[r2SCAN+rVV10] methylated amorphous SiO2 with 2.8 Si-CH3/nm² and 1.4 OH/nm² (model of SiOCH), reaction O-H* + SiH(NMe2)3 → O-SiH(NMe2)2* + HNMe2 (SiH(NMe2)3 = tris(dimethylamino)silane), surface cell area 1.45 nm² (remark: one patch of a glass that a learned potential made; the slab may have a lower form): dTS(H–N) of the bond formed in the reaction = 1.06 Å, dTS(Si–O) of the bond formed in the reaction = 2.48 Å, dTS(O–H) of the bond cleaved in the reaction = 1.61 Å, dTS(Si–N) of the bond cleaved in the reaction = 1.87 Å, lower bound on the imaginary frequency along the reaction coordinate at the transition state = 63 cm^-1, zero-point correction to the activation energy measured from the separated reactants = 0.12 eV
[r2SCAN+rVV10] OH-terminated α-Al2O3(0001) with a bridging-OH coverage of 15.3 per nm², reaction O-H* + W(NtBu)2(NMe2)2 → O-W(NtBu)2(NMe2)* + HNMe2 (first ligand exchange), 1.37 nm² supercell: transition-state interatomic distance of the H–N bond made in the reaction = 1.28 Å, transition-state interatomic distance of the W–O bond made in the reaction = 2.19 Å, d(O–H) at the TS (bond cleaved) = 1.20 Å, d(W–N) at the TS (bond cleaved) = 2.17 Å, νi(TS), lower bound = 593 cm^-1
[r2SCAN+rVV10] pristine Mo(110) surface, reaction aniline → NHPh* + H* (dissociative adsorption), 1.12 nm² supercell: d(H–N) at the TS (bond cleaved) = 1.40 Å, νi(TS), lower bound = 1365 cm^-1
[r2SCAN+rVV10] hydroxylated hexagonal La2O3(0001) surface with 10.0 OH/nm², reaction O-H* + Ta(NtBu)(NEt2)3 → O-Ta(NtBu)(NEt2)2* + HNEt2 (first ligand exchange), 1.20 nm² supercell (remark: crowded by its periodic images): transition-state interatomic distance of the H–N bond made in the reaction = 1.26 Å, transition-state interatomic distance of the Ta–O bond made in the reaction = 2.08 Å, d(O–H) at the TS (bond cleaved) = 1.28 Å, d(Ta–N) at the TS (bond cleaved) = 2.29 Å, νi(TS), lower bound = 978 cm^-1
[r2SCAN+rVV10] 2×1-reconstructed Ge(100) with OH and H sharing each dimer and no alternation of the OH side along the row, reaction O-H* + SiH3(NiPr2) → O-SiH3* + HNiPr2 (first ligand exchange), 1.28 nm² supercell: transition-state interatomic distance of the H–N bond made in the reaction = 1.08 Å, transition-state interatomic distance of the Si–O bond made in the reaction = 2.42 Å, d(O–H) at the TS (bond cleaved) = 1.53 Å, d(Si–N) at the TS (bond cleaved) = 1.85 Å, νi(TS), lower bound = 114 cm^-1
[r2SCAN+rVV10] β-Si3N4(0001) with 6.0 OH and 6.0 NH per nm², reaction aniline → NHPh* + H* (by N-H scission, opening one of the surface's Si-N bonds), 1.50 nm² cell (remark: the slab has a lower form): dTS(H–N) of the bond formed in the reaction = 1.51 Å, dTS(N–Si) of the bond formed in the reaction = 1.85 Å, dTS(N–H) of the bond cleaved in the reaction = 1.13 Å, dTS(N–Si) of the bond cleaved in the reaction = 2.48 Å, lower bound on the imaginary frequency along the reaction coordinate at the transition state = 602 cm^-1
[r2SCAN+rVV10] pristine Co(0001) surface, reaction aniline → NHPh* + H* (dissociative adsorption), 0.84 nm² supercell: d(H–N) at the TS (bond cleaved) = 1.51 Å, νi(TS), lower bound = 1161 cm^-1
[r2SCAN+rVV10] TiN(100) (clean surface), reaction benzotriazole → C6H4N3* + H* (by N-H scission, with the H going to the surface's N), surface cell area 1.16 nm²: dTS(H–N) of the bond formed in the reaction = 1.37 Å, dTS(N–H) of the bond cleaved in the reaction = 1.27 Å, lower bound on the imaginary frequency along the reaction coordinate at the transition state = 1450 cm^-1